Calculations on CrFe4Rh5 (P4/mmm) with DFT (r2SCAN) yield a ⟨V_Bader⟩(Cr) of 10.2 Å^3, a ⟨V_Bader⟩(Fe) of 10.3 Å^3 and a ⟨V_Bader⟩(Rh) of 16.7 Å^3.

With DFT (r2SCAN), we obtain for Pd2AgGa6 (C2/m) a ⟨V_Bader⟩(Pd) of 17.6 Å^3, a ⟨V_Bader⟩(Ag) of 17.2 Å^3 and a ⟨V_Bader⟩(Ga) of 16.5 Å^3.

With r²SCAN+rVV10, we obtain for C18H22MgO14 (P-1) a ⟨V_Bader⟩(Mg) of 4.6 Å^3, a ⟨V_Bader⟩(H) of 4.1 Å^3, a ⟨V_Bader⟩(C) of 8.7 Å^3 and a ⟨V_Bader⟩(O) of 16.0 Å^3.

Calculations on AgSbO3 (C2/m) with DFT (r2SCAN) yield a ⟨V_Bader⟩(Ag) of 19.7 Å^3, a ⟨V_Bader⟩(Sb) of 9.2 Å^3 and a ⟨V_Bader⟩(O) of 13.9 Å^3.

Calculations on Rb3CuPd2F9 (C2/m) with r²SCAN+U yield a ⟨V_Bader⟩(Rb) of 23.1 Å^3, a ⟨V_Bader⟩(Cu) of 8.8 Å^3, a ⟨V_Bader⟩(Pd) of 14.1 Å^3 and a ⟨V_Bader⟩(F) of 13.5 Å^3.

With DFT (r2SCAN), we obtain for BaRhIrSi2 (I-4m2) a ⟨V_Bader⟩(Ba) of 25.8 Å^3, a ⟨V_Bader⟩(Rh) of 19.9 Å^3, a ⟨V_Bader⟩(Ir) of 24.2 Å^3 and a ⟨V_Bader⟩(Si) of 16.5 Å^3.

Calculations on FeHPO4 (Pnma) with r²SCAN+U yield a ⟨V_Bader⟩(Fe) of 11.4 Å^3, a ⟨V_Bader⟩(H) of 1.1 Å^3, a ⟨V_Bader⟩(P) of 2.7 Å^3 and a ⟨V_Bader⟩(O) of 14.4 Å^3.

Calculations on BaCuIn3 (I4mm) with DFT (r2SCAN) yield a ⟨V_Bader⟩(Ba) of 27.9 Å^3, a ⟨V_Bader⟩(Cu) of 20.3 Å^3 and a ⟨V_Bader⟩(In) of 27.9 Å^3.